First-principles data

Task: estimate the LDA result for ZnIn2P2Cl2 (R3m).
Answer: volume 24.6 Å³/atom